1. 2H-AlN, C_{i}, in its lowest form at each charge: DD-r2SCAN (remark: not checked against measurements) P_min (q = +2, EF at VBM), lowest principal value of the elastic dipole tensor Pij (P > 0 for expansion) 8.6 eV, middle of the three eigenvalues of the elastic dipole P, charge state q = +2, Fermi level pinned at the VBM, P > 0 for expansion 8.6 eV, largest eigenvalue of the defect force-dipole tensor at charge +2, with the Fermi level at the valence band edge (positive when the defect expands the lattice) 31.4 eV
2. diamond cubic Si (Fd-3m), V_{Si}-C_{Si} associate, in its lowest form at each charge: DD-r2SCAN P_min (q = -1, EF at VBM), lowest principal value of the elastic dipole tensor Pij (P > 0 for expansion) -35.4 eV, middle of the three eigenvalues of the elastic dipole P, charge state q = -1, Fermi level pinned at the VBM, P > 0 for expansion -18.5 eV, largest eigenvalue of the defect force-dipole tensor at charge -1, with the Fermi level at the valence band edge (positive when the defect expands the lattice) -4.5 eV
3. β-Si3N4, C_{N}, in its lowest form at each charge: hybrid DFT (HSE06) (remark: not checked against measurements) P_min (q = -1, EF at VBM), lowest principal value of the elastic dipole tensor Pij (P > 0 for expansion) 0.7 eV, middle of the three eigenvalues of the elastic dipole P, charge state q = -1, Fermi level pinned at the VBM, P > 0 for expansion 8.5 eV, largest eigenvalue of the defect force-dipole tensor at charge -1, with the Fermi level at the valence band edge (positive when the defect expands the lattice) 8.7 eV
4. monoclinic HfO2, V_{O}-V_{O} associate, in its lowest form at each charge: DD-r2SCAN (remark: the pair may not be bound; not checked against measurements) P_min (q = +4, EF at VBM), lowest principal value of the elastic dipole tensor Pij (P > 0 for expansion) -2.6 eV, middle of the three eigenvalues of the elastic dipole P, charge state q = +4, Fermi level pinned at the VBM, P > 0 for expansion 3.5 eV, largest eigenvalue of the defect force-dipole tensor at charge +4, with the Fermi level at the valence band edge (positive when the defect expands the lattice) 22.2 eV